Computed values

monoclinic AlInAu2S2Se2 (C2) (-2% (010) biaxial strain) was studied in r2SCAN, where its lattice constant a equals 7.998 Å, its density equals 6.419 g/cm³ and its mean distance to the nearest neighbour equals 2.355 Å.

Within DD-PBE0, tetragonal GeS2 (I-42d) is found to have a calculated smallest direct gap of 3.960 eV.

Within r2SCAN, CdN6 (C2) (+1.2% uniaxial strain along [100]) is found to have a lowest optical phonon at the zone centre (negative if imaginary) of 52.42 cm⁻¹, a mean electronic relative permittivity of 3.309 and a long-wavelength refractive index (mean over directions) of 1.819.

Within HSE06, tetragonal Cu2NaPSe4 (I-42m) is found to have a volume of 22.7 Å³/atom.